Calculations on C replacing O next to Mg replacing Si in α-quartz SiO₂ [P3₂21] with hybrid DFT (HSE06) (remark: C_O–Mg_Si(+2) has rearranged away from the named sites; C_O–Mg_Si(+2) may not be converged; the host may rearrange around Mg_Si(0)) yield a binding energy of the complex ((C_O-Mg_Si)²⁺ formed from C_O²⁺ + Mg_Si⁰, energy cost of separating the pair) of 8.68 eV. With r2SCAN+U, we obtain for the (100) surface of CuNiCr2O8 [C2/m] (ending in O over O and Cr, from the bulk band edges) a conduction band minimum below the vacuum level of 7.11 eV. With r2SCAN+rVV10, we obtain for the monoclinic ReO₂F₃ (100) surface [P2₁/c] (F-terminated, with O beneath, from the bulk band edges) a valence band maximum below the vacuum level of 9.47 eV. With r2SCAN on a learned potential's paths, we obtain for migration of the Cu vacancy in tetragonal Cu₂BaO₂ [I4₁/amd] (ion charge: 1, path: the easiest) a migration barrier of 0.95 eV. Calculations on the (001) surface of Sr2ZnSbN [P21/m] (ending in Sr over Sb, from the bulk band edges) with hybrid DFT (HSE06) yield a valence band maximum below the vacuum level of 2.67 eV. With DFT (r2SCAN), we obtain for the (100) surface of La2MgZn4Ga3 [P-4m2] (ending in LaZn2Ga2 over LaMgZn2Ga) a work function Φ of 3.85 eV. Calculations on a neutral Co vacancy in orthorhombic CoTiSi [Pnma] (in the cobalt-rich limit) with DFT (r2SCAN) yield an E_f (unrelaxed) of 2.36 eV and a net magnetic moment change Δμ of -2.7 μ_B. Calculations on the (101) surface of RbNa2NiO2 [I4/mmm] (ending in half a plane of Rb over Na, from the bulk band edges) with DFT (r2SCAN) (remark: The ionisation energy lies outside the usual range, so it may be wrong) yield a valence band maximum below the vacuum level of 1.00 eV. Calculations on F replacing O in triclinic ordered Hf₀.₂₅Ti₀.₇₅O₂ [P1̄] (2i site at (0.42, 0.63, 0.65)) with r2SCAN with HSE06 band edges (remark: further charges may be stable) yield a ZPL position for hole capture by a center of charge 0 of 3.42 eV, a relaxation energy E_rel (hole capture, initial charge 0) of 0.59 eV, a mean phonon energy ħω for hole capture at q = 0 of 80 meV, a S (Huang–Rhys, lower bound) for h⁺ capture at q = 0 of 7.4, a ΔEb (classical, nonradiative hole capture, q = 0) of 3.39 eV and a peak emission energy Eem for hole capture at charge 0 (if radiative) of 2.83 eV. Calculations on the (105) surface of Cu2MgSiSe4 [I-42m] (ending in Se over Cu, Si, Se and Se, from the bulk band edges) with hybrid DFT (HSE06) yield a valence band maximum below the vacuum level of 5.66 eV. Calculations on a Si vacancy in tetragonal SnZn₂SiAs₄ [I4̄] with r2SCAN with HSE06 band edges yield an unpaired electron count at charge 0 of 0.00, an unpaired electron count at charge -2 of 0.00 and an unpaired electron count at charge -3 of 1. Calculations on In at infinite dilution in tetragonal RhSr₂O₄ [I4₁/acd] with DFT (r2SCAN) (remark: it replaces Rh; with a chemical potential of -1.2 eV for the replaced atom) yield a solution energy relative to the elemental solute of -2.51 eV. Calculations on an O interstitial in scheelite-type VYO₄ with r2SCAN with HSE06 band edges yield an unpaired electron count at charge +2 of 0.00, an unpaired electron count at charge +1 of 1, an unpaired electron count at charge 0 of 0.00 and an unpaired electron count at charge -2 of 0.00. Calculations on orthorhombic BiAsS₃ [Pnma] with r2SCAN+rVV10 yield a computed energy gap of 1.01 eV. Calculations on the hexagonal NiSrO₃ (101̄2) surface (terminated by 2 O, with SrO beneath) with r2SCAN+U yield a half the trace of the surface stress tensor (tensile positive) of 0.7 N/m. With DFT (r2SCAN), we obtain for Sc at infinite dilution in hexagonal Sn₂Zn₃PtNi [P6₃/mmc] (remark: it replaces Sn) a heat of solution ΔH_sol at the solubility limit of 0.67 eV and a ΔV on adding the solute of -0.5 Å³ per solute atom. With DFT (r2SCAN), we obtain for the (111) surface of CoGa3 [P42/mnm] (ending in half a plane of Ga over Ga) a Ga surface-atom displacement along the outward normal, referenced to the slab center of -0.05 angstrom. With hybrid DFT (HSE06), we obtain for Ca on Ga's site next to Zn on Ga's site in β-Ga2O3 [C2/m] (remark: shallow levels aren't counted) a most negative stable charge state of -2 e. With DFT (r2SCAN), we obtain for the (110) surface of GaTaF6 [Fm-3m] (ending in 2 F over GaTaF2) a F surface-atom displacement along the outward normal, referenced to the slab center of -0.22 angstrom. Calculations on cubic ordered InAs₀.₇₅P₀.₂₅ [P4̄3m] with r2SCAN+rVV10 yield a computed energy gap of 0.35 eV. Calculations on Tm replacing Mg in olivine-type SnMg₂S₄ (4c site (0.23, 0.25, 0.5), most favorable growth conditions for this defect) with r2SCAN with HSE06 band edges (remark: further charges may be stable) yield a midgap formation energy of 0.14 eV. Calculations on the (110) surface of V7Sn [I4/mmm] (ending in V3Sn over 4 V) with DFT (r2SCAN) yield a work function Φ of 3.58 eV. With DFT (r2SCAN), we obtain for the (100) surface of Cu2GaF6 [Pnnm] (ending in 2 F over F) a half the trace of the surface stress tensor (tensile positive) of 0.6 N/m. With DFT (r2SCAN), we obtain for the (100) surface of Mg2SnO4 [P4122] (ending in half a plane of O over half a plane of Mg, half a plane of O and MgSn, from the bulk band edges) a valence band maximum below the vacuum level of 6.80 eV.